Relaxed structures from a DFT study of these cases:
- C on N's site with added H near the interface of Al2O3 on GaN(0001)
- C on N's site near the interface of Al2O3 on GaN(0001)

They can include metastable forms and reference structures, such as a clean host or a free molecule. Learned potentials proposed many of the starting structures, and made any amorphous part.

A periodic cell (Al52CGa75H5N74O79, charge +4), relaxed in r2SCAN:
286
Lattice="11.4785 0 0 -0.4415 11.47 0 -0.3313 -0.3754 23.6772" pbc="T T T"
N 7.838 5.481 0.048
N 0.786 10.082 0.034
N 8.73 2.449 0.129
N 2.525 3.997 0.068
N 10.936 4.767 0.081
N 6.947 8.539 0.144
N 6.536 0.154 0.244
N 0.337 1.675 0.185
N 4.736 6.254 0.173
N 1.674 7.055 0.234
N 3.899 9.366 0.171
N 5.609 3.211 0.334
N 10.024 7.824 0.294
N 9.148 10.891 0.277
Ga 5.143 1.41 0.716
Ga 2.153 2.189 0.693
Ga 10.48 2.997 0.747
Ga 7.401 3.737 0.725
Ga 2.533 10.616 0.725
Ga 4.268 4.491 0.776
Ga 1.201 5.233 0.757
Ga 9.568 5.981 0.756
Ga 6.544 6.743 0.764
Ga 3.47 7.579 0.788
Ga 0.333 8.349 0.801
Ga 8.662 9.091 0.85
Ga 5.659 9.809 0.814
Ga 10.96 11.327 0.785
Ga 8.295 0.72 0.852
N 5.18 1.417 2.713
N 2.109 2.197 2.673
N 10.502 2.956 2.712
N 7.399 3.714 2.728
N 1.212 5.254 2.707
N 9.594 5.974 2.712
N 6.528 6.781 2.733
N 3.436 7.568 2.727
N 2.531 10.613 2.709
N 10.956 11.362 2.74
N 8.29 0.681 2.786
N 4.292 4.491 2.752
N 0.321 8.324 2.758
N 8.696 9.101 2.777
N 5.644 9.848 2.76
Ga 9.999 7.776 3.248
Ga 3.414 0.925 3.342
Ga 5.629 3.203 3.334
Ga 4.756 6.285 3.347
Ga 6.52 0.163 3.375
Ga 0.353 1.686 3.351
Ga 8.744 2.463 3.377
Ga 2.519 3.973 3.359
Ga 10.939 4.734 3.368
Ga 7.833 5.492 3.357
Ga 1.676 7.029 3.373
Ga 6.948 8.564 3.394
Ga 3.868 9.352 3.362
Ga 0.79 10.093 3.393
Ga 9.186 10.874 3.387
N 9.88 7.694 5.221
N 6.532 0.183 5.327
N 3.436 0.968 5.303
N 0.349 1.689 5.317
N 8.737 2.454 5.335
N 5.628 3.222 5.3
N 2.524 3.986 5.322
N 10.918 4.714 5.332
N 7.81 5.476 5.309
N 4.777 6.287 5.305
C 1.659 7.054 5.345
H 10.898 7.634 5.286
N 6.985 8.583 5.344
N 3.902 9.383 5.325
N 9.205 10.871 5.344
N 0.817 10.169 5.355
Ga 4.298 4.506 5.924
Ga 3.474 7.581 5.944
Ga 11.389 -0.065 6.016
Ga 8.3 0.671 5.966
Ga 5.198 1.451 5.951
Ga 2.094 2.209 5.983
Ga 10.504 2.944 5.987
Ga 7.388 3.709 5.955
Ga 1.186 5.268 6.004
Ga 9.554 5.924 5.977
Ga 6.54 6.796 5.951
Ga 8.749 9.106 5.979
Ga 5.66 9.872 5.963
Ga 2.607 10.685 5.981
Ga 0.773 8.502 6.226
N 8.312 0.658 7.919
N 5.191 1.446 7.895
N 2.105 2.198 7.938
N 10.527 2.946 7.945
N 7.428 3.732 7.902
N 4.321 4.512 7.865
N 9.621 6.016 7.911
N 6.56 6.81 7.888
N 3.451 7.578 7.909
N 8.792 9.083 7.918
N 5.654 9.878 7.908
N 2.548 10.632 7.93
N -0.059 -0.093 7.966
N 1.219 5.251 7.981
N 0.385 8.345 8.046
Ga 8.75 2.443 8.55
Ga 5.646 3.232 8.505
Ga 4.792 6.292 8.494
Ga 6.999 8.608 8.524
Ga 6.529 0.197 8.558
Ga 3.441 0.937 8.6
Ga 2.586 3.971 8.557
Ga 10.913 4.74 8.605
Ga 7.855 5.52 8.571
Ga 1.718 7.028 8.631
Ga 10.077 7.78 8.602
Ga 3.886 9.364 8.557
Ga 9.211 10.873 8.596
Ga 0.361 1.675 8.656
Ga 0.813 10.134 8.701
N 5.646 3.258 10.418
N 4.799 6.324 10.404
N 7.008 8.667 10.445
N 6.507 0.25 10.5
N 3.414 0.928 10.54
N 8.755 2.445 10.483
N 2.616 3.974 10.506
N 7.83 5.535 10.516
N 10.088 7.751 10.542
N 3.867 9.378 10.483
N 9.237 10.884 10.539
N 0.361 1.638 10.635
N 10.886 4.744 10.561
N 1.719 7.027 10.583
N 0.819 10.03 10.625
Ga 1.235 5.213 11.029
Ga 7.404 3.726 11.054
Ga 4.389 4.56 11.076
Ga 6.526 6.868 11.089
Ga 3.507 7.593 11.112
Ga 8.788 9.107 11.12
Ga 5.65 9.921 11.076
Ga 8.291 0.671 11.175
Ga 5.162 1.526 11.169
Ga 2.139 2.215 11.231
Ga 10.488 2.932 11.166
Ga 2.56 10.617 11.241
Ga 9.55 6.024 11.301
Ga 0.351 8.239 11.289
Ga -0.502 11.288 11.35
H 8.332 0.572 12.718
O 1.116 5.041 12.845
O 6.606 7.398 12.834
O 4.811 1.952 12.922
O 7.336 3.367 12.858
O 4.819 4.8 12.888
O 3.906 7.507 12.893
O 9.091 8.964 12.932
O 5.344 10.001 12.874
O 1.838 2.463 13.05
O 10.405 3.012 13.079
O 9.055 6.136 13.13
O -0.245 10.729 13.12
O 2.564 10.827 13.095
O 0.24 7.861 13.166
Al 5.618 3.322 13.73
Al 8.156 7.674 13.691
Al 0.511 3.612 13.806
Al 5.313 8.387 13.822
Al 8.737 2.915 13.887
Al 4.051 6.059 13.923
Al 4.169 10.892 13.94
Al 0.86 6.394 13.955
Al 10.581 9.203 14.108
Al 1.145 11.143 14.341
Al 2.836 2.408 14.54
O 8.66 1.321 14.706
O -0.27 5.235 14.829
O 2.452 6.204 14.758
O 4.116 3.635 14.941
Al 9.369 5.743 14.911
O 6.973 8.636 14.854
O 5.547 0.484 14.982
O 4.263 9.427 14.972
O 5.102 6.86 15.061
O 9.67 7.634 15.1
O 3.054 0.733 15.19
O 0.423 0.782 15.215
O 6.67 2.986 15.199
O 8.997 4.024 15.182
O 0.71 9.614 15.239
O 9.444 10.252 15.229
Al 10.145 0.509 15.377
O 1.36 3.152 15.362
Al 7.033 1.183 15.574
O 7.566 5.975 15.607
Al 7.958 9.655 15.952
Al 6.514 7.327 16.129
Al 7.474 4.251 16.242
Al 4.512 0.841 16.464
Al 2.438 6.522 16.499
Al 0.597 2.012 16.633
Al -0.131 5.108 16.637
O 7.26 11.12 16.555
Al 4.325 3.991 16.669
Al 4.082 9.178 16.663
O 10.292 1.509 16.825
O 0.744 6.582 16.842
O 2.611 8.234 16.863
Al 0.969 9.063 16.895
O 9.747 5.835 16.973
Al 9.621 7.622 17.02
O 7.971 8.278 17.084
O 6.135 1.462 17.185
O 3.782 2.379 17.17
O 5.909 4.598 17.254
O 5.337 8.074 17.349
O 3.2 5.21 17.404
O 10.753 8.916 17.449
O 0.04 3.609 17.525
O 3.971 10.776 17.456
O 8.467 3.851 17.768
Al 9.494 2.471 18.039
Al 7.118 0.38 18.068
O 1.518 1.407 18.117
O 1.547 9.859 18.481
Al 9.043 5.382 18.7
O 8.447 1.208 18.783
Al 3.129 2.269 18.788
Al 5.882 4.704 19.043
O 9.68 7.22 19.022
Al 5.062 7.699 19.058
Al 10.253 9.322 19.122
Al 1.512 -0.032 19.221
Al 2.913 5.322 19.348
O 5.887 10.814 19.253
O -0.648 11.043 19.32
Al 0.286 3.48 19.388
O 2.125 3.664 19.363
O 4.64 6.024 19.396
O 1.645 6.639 19.443
O 3.738 8.825 19.445
O 8.665 10.144 19.378
Al 4.074 10.67 19.35
O 10.539 2.208 19.484
O 4.813 3.309 19.484
O 10.66 4.949 19.517
O 3.383 0.645 19.605
Al 1.931 8.446 19.646
Al 9.834 0.516 19.684
O 7.482 5.216 19.691
Al -0.216 6.678 19.836
O 6.488 8.104 19.941
Al 7.09 9.705 19.87
O 0.097 8.518 20.089
O 1.585 -0.266 21.148
Al 5.192 2.96 21.193
O 0.532 3.599 21.313
O 3.031 5.14 21.279
O 3.976 10.634 21.32
O 9.278 0.645 21.419
O 6.63 2.062 21.464
O 2.027 8.646 21.471
O 3.507 2.326 21.599
O 8.906 3.837 21.57
O 5.753 4.698 21.573
Al 7.554 5.109 21.62
O 10.776 6.325 21.577
O 7.216 9.757 21.648
Al 3.187 0.472 21.662
O 7.992 6.89 21.736
O 4.818 7.62 21.747
Al 0.465 9.59 21.748
Al 2.24 3.644 21.839
Al 10.579 4.509 21.85
O 10.006 9.261 21.751
Al 8.3 2.126 21.913
Al 6.614 8.06 21.866
Al 4.458 5.879 21.977
Al 3.659 9.002 21.976
Al 9.604 7.521 22.132
Al 8.744 10.48 22.127
H -0.01 1.28 22.84
H 6.223 -0.236 22.898
H 1.337 6.715 22.89
N 3.091 0.51 23.656

A periodic cell (Al52CGa75H5N74O79, charge +4), relaxed in r2SCAN:
286
Lattice="11.4785 0 0 -0.4415 11.47 0 -0.3313 -0.3754 23.6772" pbc="T T T"
N 0.797 10.102 0.024
N 8.748 2.461 0.137
N 2.544 4.007 0.075
N 10.95 4.787 0.103
N 7.869 5.497 0.07
N 6.552 0.167 0.247
N 0.35 1.693 0.191
N 4.761 6.259 0.169
N 1.694 7.07 0.234
N 6.971 8.549 0.157
N 3.919 9.385 0.161
N 10.043 7.838 0.287
N 9.159 10.895 0.288
N 5.633 3.222 0.357
Ga 5.157 1.42 0.718
Ga 2.168 2.2 0.699
Ga 7.426 3.754 0.739
Ga 2.545 10.628 0.717
Ga 10.495 3.014 0.758
Ga 4.288 4.501 0.786
Ga 1.22 5.245 0.76
Ga 9.595 6.015 0.796
Ga 6.565 6.751 0.773
Ga 3.501 7.595 0.76
Ga 0.341 8.372 0.792
Ga 5.679 9.821 0.813
Ga 10.972 11.342 0.785
Ga 8.31 0.73 0.857
Ga 8.691 9.089 0.878
N 5.193 1.432 2.718
N 2.122 2.208 2.68
N 10.518 2.978 2.723
N 7.423 3.74 2.744
N 1.244 5.27 2.715
N 6.551 6.789 2.744
N 3.498 7.587 2.702
N 0.368 8.345 2.734
N 2.546 10.628 2.699
N 10.962 11.381 2.739
N 8.301 0.696 2.791
N 4.31 4.5 2.761
N 9.637 6.023 2.764
N 8.736 9.096 2.811
N 5.665 9.861 2.761
Ga 3.426 0.932 3.349
Ga 5.651 3.216 3.342
Ga 1.747 7.079 3.259
Ga 6.532 0.174 3.377
Ga 0.364 1.698 3.357
Ga 8.759 2.476 3.385
Ga 2.539 3.981 3.368
Ga 10.963 4.749 3.386
Ga 7.87 5.519 3.378
Ga 4.784 6.288 3.354
Ga 10.079 7.816 3.381
Ga 6.97 8.573 3.399
Ga 3.885 9.375 3.352
Ga 0.802 10.115 3.389
Ga 9.195 10.884 3.395
H 0.646 6.665 4.835
N 6.514 0.173 5.329
N 3.428 0.928 5.311
N 0.345 1.698 5.322
N 8.737 2.462 5.341
N 5.648 3.222 5.309
N 2.549 3.954 5.332
N 7.853 5.52 5.332
N 4.752 6.287 5.311
C 1.566 7.014 5.317
N 10.059 7.82 5.349
N 6.959 8.587 5.347
N 3.853 9.348 5.311
N 0.772 10.138 5.344
N 10.947 4.732 5.357
N 9.181 10.88 5.351
Ga 4.314 4.494 5.934
Ga 3.406 7.557 5.924
Ga 11.373 -0.062 6.005
Ga 8.282 0.677 5.969
Ga 5.184 1.444 5.954
Ga 2.1 2.177 5.991
Ga 10.499 2.958 5.996
Ga 7.411 3.739 5.962
Ga 9.618 6.027 5.986
Ga 6.525 6.798 5.956
Ga 8.727 9.099 5.98
Ga 5.619 9.86 5.958
Ga 2.537 10.625 5.98
Ga 1.235 5.169 6.091
Ga 0.302 8.407 6.06
N 8.292 0.658 7.92
N 5.177 1.442 7.898
N 2.097 2.188 7.945
N 7.419 3.732 7.908
N 4.311 4.503 7.873
N 9.609 6.016 7.93
N 6.535 6.807 7.894
N 3.404 7.561 7.872
N 8.76 9.085 7.929
N 5.624 9.871 7.903
N 2.527 10.622 7.923
N -0.078 -0.098 7.957
N 10.516 2.942 7.953
N 1.212 5.227 8.022
N 0.33 8.325 7.984
Ga 5.64 3.227 8.509
Ga 4.759 6.295 8.489
Ga 6.973 8.605 8.526
Ga 3.855 9.345 8.539
Ga 6.511 0.187 8.556
Ga 3.427 0.918 8.598
Ga 8.739 2.44 8.553
Ga 2.586 3.953 8.586
Ga 10.891 4.734 8.621
Ga 7.841 5.524 8.571
Ga 1.67 7.046 8.595
Ga 10.052 7.779 8.62
Ga 9.196 10.869 8.592
Ga 0.352 1.663 8.658
Ga 0.79 10.092 8.651
N 5.636 3.252 10.423
N 4.777 6.322 10.401
N 6.985 8.665 10.447
N 6.491 0.243 10.498
N 3.403 0.919 10.539
N 8.744 2.439 10.488
N 2.609 3.966 10.525
N 7.814 5.534 10.52
N 3.849 9.365 10.467
N 9.22 10.881 10.536
N 0.352 1.631 10.637
N 10.871 4.739 10.574
N 1.695 7.027 10.56
N 10.065 7.749 10.556
N 0.8 10.017 10.593
Ga 1.224 5.214 11.024
Ga 7.394 3.723 11.055
Ga 4.382 4.558 11.082
Ga 6.503 6.863 11.089
Ga 3.481 7.585 11.106
Ga 8.764 9.108 11.124
Ga 5.622 9.915 11.073
Ga 8.274 0.666 11.172
Ga 5.148 1.52 11.171
Ga 2.129 2.206 11.238
Ga 10.48 2.925 11.171
Ga 2.537 10.605 11.223
Ga 9.532 6.019 11.307
Ga 0.335 8.236 11.284
Ga -0.512 11.276 11.335
H 8.312 0.56 12.717
O 1.12 5.042 12.845
O 6.588 7.403 12.832
O 4.806 1.948 12.926
O 7.333 3.366 12.86
O 4.818 4.802 12.892
O 3.886 7.503 12.889
O 9.074 8.961 12.933
O 5.319 10.005 12.871
O 1.833 2.458 13.056
O 10.403 3.012 13.083
O 9.04 6.135 13.135
O -0.254 10.718 13.107
O 2.547 10.825 13.079
O 0.234 7.858 13.162
Al 5.617 3.321 13.733
Al 8.138 7.671 13.691
Al 0.512 3.613 13.807
Al 5.293 8.394 13.82
Al 8.736 2.919 13.889
Al 4.042 6.06 13.925
Al 4.147 10.907 13.942
Al 0.858 6.393 13.953
Al 10.572 9.195 14.104
Al 1.135 11.138 14.323
Al 2.837 2.406 14.542
O 8.662 1.321 14.7
O -0.271 5.237 14.828
O 2.445 6.205 14.767
O 4.116 3.635 14.942
Al 9.367 5.749 14.912
O 6.963 8.641 14.853
O 5.555 0.481 14.981
O 4.244 9.434 14.971
O 5.093 6.868 15.059
O 9.674 7.637 15.099
O 3.066 0.724 15.176
O 0.423 0.781 15.203
O 6.673 2.987 15.2
O 9 4.027 15.184
O 0.71 9.618 15.234
O 9.442 10.25 15.223
Al 10.145 0.505 15.372
O 1.36 3.151 15.368
Al 7.038 1.183 15.574
O 7.561 5.978 15.597
Al 7.956 9.656 15.95
Al 6.51 7.33 16.125
Al 7.479 4.253 16.243
Al 4.522 0.839 16.465
Al 2.429 6.517 16.511
Al 0.595 2.003 16.629
Al -0.143 5.094 16.638
O 7.27 11.126 16.556
Al 4.334 3.993 16.67
Al 4.074 9.176 16.662
O 10.295 1.49 16.828
O 0.744 6.547 16.878
O 2.598 8.234 16.868
Al 0.973 9.094 16.897
O 9.739 5.84 16.968
Al 9.627 7.628 17.02
O 7.973 8.278 17.08
O 6.141 1.462 17.186
O 3.789 2.379 17.166
O 5.917 4.605 17.252
O 5.334 8.077 17.347
O 3.215 5.213 17.41
O 10.762 8.924 17.449
O 0.013 3.589 17.524
O 3.974 10.776 17.455
O 8.474 3.851 17.768
Al 9.519 2.479 18.037
Al 7.133 0.389 18.07
O 1.524 1.405 18.109
O 1.557 9.872 18.484
Al 9.051 5.387 18.696
O 8.459 1.22 18.787
Al 3.127 2.273 18.779
Al 5.895 4.713 19.041
O 9.689 7.23 19.018
Al 5.073 7.707 19.059
Al 10.256 9.323 19.125
Al 1.517 -0.024 19.226
Al 4.082 10.681 19.348
O 5.896 10.824 19.252
O -0.641 11.044 19.327
Al 0.289 3.489 19.395
O 2.127 3.669 19.357
Al 2.926 5.325 19.351
O 4.655 6.032 19.403
O 3.749 8.834 19.449
O 8.67 10.151 19.376
O 10.552 2.209 19.495
O 4.823 3.321 19.481
O 10.673 4.96 19.501
O 1.663 6.645 19.453
O 3.391 0.658 19.603
Al 1.94 8.452 19.646
Al 9.84 0.52 19.689
O 7.495 5.222 19.693
Al -0.202 6.682 19.828
O 6.497 8.114 19.943
Al 7.096 9.716 19.875
O 0.108 8.523 20.086
O 1.596 -0.25 21.147
Al 5.207 2.967 21.186
O 0.543 3.618 21.322
O 3.051 5.141 21.279
O 3.989 10.65 21.315
O 9.286 0.648 21.426
O 6.644 2.07 21.47
O 2.038 8.663 21.469
O 3.523 2.338 21.601
O 8.923 3.845 21.579
O 5.775 4.7 21.58
Al 7.573 5.115 21.622
O 10.784 6.33 21.572
Al 3.199 0.486 21.66
O 8.001 6.896 21.738
O 10.013 9.268 21.746
Al 0.475 9.605 21.744
O 7.223 9.765 21.653
Al 2.254 3.653 21.847
O 4.833 7.629 21.753
Al 8.314 2.133 21.92
Al 10.591 4.522 21.874
Al 6.627 8.069 21.875
Al 4.479 5.884 21.973
Al 3.674 9.016 21.966
Al 9.614 7.528 22.129
Al 8.753 10.483 22.137
H 0.003 1.3 22.845
H 6.241 -0.222 22.901
H 1.35 6.724 22.89
N 3.106 0.525 23.656

A periodic cell (Al52CGa75H5N74O79, charge +1, net moment 1 μB), relaxed in r2SCAN:
286
Lattice="11.4785 0 0 -0.4415 11.47 0 -0.3313 -0.3754 23.6772" pbc="T T T"
N 7.856 5.503 0.039
N 0.791 10.107 0.021
N 8.736 2.466 0.108
N 2.523 4.011 0.072
N 10.944 4.793 0.109
N 6.957 8.561 0.148
N 6.536 0.182 0.229
N 0.333 1.699 0.187
N 4.748 6.269 0.16
N 1.679 7.073 0.238
N 3.904 9.379 0.175
N 10.031 7.839 0.277
N 9.151 10.897 0.281
Ga 5.156 1.493 0.667
Ga 2.155 2.203 0.693
Ga 7.348 3.744 0.667
Ga 4.306 4.477 0.746
Ga 2.543 10.636 0.731
Ga 8.297 0.741 0.843
Ga 10.47 3.019 0.76
Ga 1.216 5.245 0.773
Ga 9.572 6.01 0.79
Ga 6.552 6.757 0.764
Ga 3.487 7.586 0.787
Ga 0.326 8.378 0.784
Ga 5.666 9.838 0.816
Ga 10.962 11.35 0.786
Ga 8.678 9.092 0.875
N 5.183 1.451 2.664
N 2.108 2.21 2.671
N 10.5 2.981 2.717
N 7.391 3.735 2.675
N 4.296 4.503 2.719
N 1.216 5.278 2.716
N 9.61 6.02 2.748
N 6.527 6.795 2.73
N 3.437 7.582 2.724
N 0.317 8.374 2.72
N 2.54 10.63 2.703
N 10.951 11.388 2.734
N 8.288 0.699 2.773
N 8.717 9.099 2.802
N 5.649 9.865 2.758
Ga 3.432 0.943 3.337
Ga 5.634 3.224 3.331
Ga 1.634 7.103 3.271
Ga 6.509 0.194 3.362
Ga 0.35 1.706 3.356
Ga 8.725 2.49 3.365
Ga 2.534 3.983 3.356
Ga 10.942 4.755 3.384
Ga 7.838 5.502 3.354
Ga 4.758 6.288 3.352
Ga 10.046 7.808 3.375
Ga 6.954 8.575 3.4
Ga 3.873 9.366 3.366
Ga 0.794 10.131 3.39
Ga 9.179 10.89 3.391
H 2.38 6.221 4.85
N 6.528 0.194 5.314
N 3.427 0.932 5.3
N 0.347 1.68 5.318
N 8.732 2.463 5.323
N 5.636 3.23 5.295
N 2.524 3.97 5.331
N 10.913 4.714 5.343
N 7.85 5.513 5.309
N 4.772 6.299 5.317
C 1.739 6.973 5.327
N 10.07 7.797 5.329
N 6.978 8.589 5.346
N 3.904 9.388 5.322
N 0.795 10.088 5.337
N 9.191 10.877 5.342
Ga 5.186 1.45 5.948
Ga 4.305 4.505 5.934
Ga 8.293 0.679 5.962
Ga 2.104 2.187 5.977
Ga 10.493 2.936 5.986
Ga 7.402 3.736 5.953
Ga 9.608 6.015 5.967
Ga 6.542 6.796 5.951
Ga 3.492 7.63 6.008
Ga 0.357 8.296 5.963
Ga 8.757 9.089 5.973
Ga 5.66 9.889 5.963
Ga 2.554 10.628 5.974
Ga -0.522 11.373 5.992
Ga 1.155 5.193 6.076
N -0.063 -0.109 7.947
N 8.302 0.66 7.914
N 5.18 1.445 7.895
N 2.101 2.187 7.939
N 10.521 2.936 7.947
N 7.42 3.733 7.902
N 4.314 4.508 7.877
N 9.615 6.009 7.917
N 6.552 6.809 7.895
N 3.455 7.58 7.943
N 0.366 8.292 7.92
N 8.779 9.08 7.921
N 5.646 9.88 7.909
N 2.543 10.62 7.923
N 1.21 5.228 8.019
Ga 5.641 3.227 8.509
Ga 4.788 6.287 8.508
Ga 6.992 8.61 8.522
Ga 6.523 0.2 8.562
Ga 3.43 0.922 8.592
Ga 0.356 1.655 8.641
Ga 8.741 2.44 8.551
Ga 2.584 3.955 8.57
Ga 10.893 4.727 8.614
Ga 7.851 5.52 8.566
Ga 1.693 7.041 8.584
Ga 10.082 7.775 8.587
Ga 3.882 9.37 8.566
Ga 0.802 10.065 8.613
Ga 9.205 10.87 8.582
N 5.638 3.251 10.43
N 4.791 6.313 10.422
N 6.997 8.662 10.449
N 6.495 0.247 10.504
N 3.405 0.92 10.542
N 8.745 2.444 10.485
N 2.61 3.965 10.521
N 7.821 5.529 10.522
N 10.08 7.745 10.537
N 3.863 9.376 10.495
N 9.226 10.88 10.523
N 0.353 1.629 10.632
N 10.874 4.734 10.575
N 1.706 7.022 10.563
N 0.81 10.009 10.574
Ga 1.228 5.21 11.014
Ga 7.397 3.716 11.058
Ga 4.383 4.551 11.086
Ga 6.519 6.866 11.084
Ga 3.496 7.584 11.097
Ga 8.782 9.105 11.098
Ga 5.643 9.922 11.076
Ga 8.287 0.663 11.187
Ga 5.153 1.518 11.175
Ga 2.129 2.205 11.224
Ga 10.478 2.917 11.162
Ga 2.542 10.609 11.22
Ga 9.538 6.018 11.292
Ga 0.346 8.231 11.264
Ga -0.504 11.264 11.305
H 8.321 0.591 12.718
O 1.108 5.031 12.842
O 6.591 7.392 12.84
O 4.797 1.941 12.941
O 7.321 3.367 12.876
O 4.784 4.783 12.919
O 3.888 7.509 12.893
O 9.083 8.963 12.922
O 5.342 10.002 12.884
O 1.834 2.454 13.055
O 10.395 3.002 13.089
O 9.035 6.133 13.138
O -0.242 10.71 13.093
O 2.56 10.839 13.094
O 0.231 7.854 13.163
Al 8.148 7.678 13.675
Al 5.606 3.31 13.75
Al 0.506 3.598 13.802
Al 5.3 8.387 13.817
Al 8.726 2.906 13.896
Al 4.034 6.068 13.925
Al 0.844 6.382 13.945
Al 4.169 10.901 13.944
Al 10.574 9.206 14.079
Al 1.135 11.147 14.313
Al 2.836 2.408 14.541
O 8.651 1.331 14.749
O -0.287 5.234 14.827
O 2.433 6.201 14.764
Al 9.342 5.739 14.92
O 6.968 8.629 14.857
O 5.534 0.48 15.012
O 4.117 3.605 14.992
O 4.251 9.426 14.975
O 5.087 6.863 15.065
O 9.65 7.629 15.101
O 3.042 0.748 15.22
O 0.416 0.79 15.178
O 6.654 2.984 15.226
O 8.979 4.021 15.19
O 0.711 9.629 15.231
O 9.441 10.25 15.218
Al 10.142 0.507 15.373
O 1.356 3.154 15.368
Al 7.024 1.179 15.595
O 7.533 5.95 15.65
Al 7.959 9.649 15.949
Al 6.504 7.324 16.133
Al 7.46 4.229 16.29
Al 4.499 0.849 16.502
Al 2.423 6.503 16.511
Al 0.619 1.983 16.64
Al -0.155 5.074 16.633
O 7.254 11.103 16.564
Al 4.34 3.973 16.723
Al 4.071 9.168 16.665
O 10.321 1.451 16.844
O 0.743 6.515 16.89
O 2.589 8.226 16.85
Al 0.975 9.105 16.89
O 9.732 5.832 16.961
Al 9.621 7.617 17.023
O 7.97 8.277 17.086
O 6.144 1.452 17.208
O 3.808 2.378 17.272
O 5.917 4.537 17.362
O 3.224 5.221 17.416
O 5.328 8.063 17.352
O 10.765 8.912 17.434
O -0.011 3.566 17.513
O 3.975 10.763 17.461
O 8.498 3.829 17.776
Al 9.552 2.468 18.031
Al 7.141 0.38 18.083
O 1.508 1.407 18.12
O 1.553 9.866 18.473
Al 9.055 5.369 18.698
O 8.486 1.2 18.766
Al 3.287 2.327 18.958
O 9.693 7.229 19.004
Al 5.067 7.686 19.065
Al 10.264 9.316 19.114
Al 1.527 -0.011 19.205
Al 5.885 4.646 19.189
O 5.901 10.806 19.255
O -0.635 11.031 19.308
Al 0.305 3.475 19.386
O 2.129 3.685 19.354
Al 2.921 5.329 19.372
O 4.642 6.02 19.425
O 3.743 8.823 19.431
O 8.675 10.133 19.358
Al 4.087 10.666 19.359
O 10.558 2.205 19.505
O 10.697 4.965 19.463
O 1.667 6.652 19.455
O 3.39 0.615 19.6
Al 1.938 8.456 19.646
Al 9.857 0.511 19.681
O 4.801 3.279 19.663
O 7.525 5.217 19.702
Al -0.199 6.676 19.816
O 6.494 8.103 19.938
Al 7.106 9.697 19.866
O 0.108 8.515 20.077
O 1.575 -0.266 21.134
O 6.72 2.083 21.348
O 0.53 3.625 21.313
O 3.035 5.147 21.301
O 3.976 10.636 21.324
O 9.318 0.638 21.415
Al 5.231 2.945 21.541
O 5.799 4.772 21.532
O 2.033 8.66 21.468
O 3.404 2.295 21.554
O 8.949 3.862 21.576
Al 7.593 5.136 21.638
O 10.781 6.33 21.558
O 7.232 9.766 21.638
Al 3.162 0.468 21.668
O 8.01 6.923 21.723
O 4.824 7.648 21.743
O 10.018 9.27 21.738
Al 0.469 9.604 21.748
Al 8.338 2.138 21.892
Al 2.23 3.649 21.855
Al 10.597 4.526 21.895
Al 6.624 8.075 21.881
Al 4.474 5.901 21.97
Al 3.661 9.014 21.994
Al 9.616 7.533 22.126
Al 8.757 10.485 22.137
H -0.019 1.304 22.842
H 6.239 -0.22 22.885
H 1.348 6.72 22.894
N 3.089 0.521 23.65
N 5.255 2.874 23.655
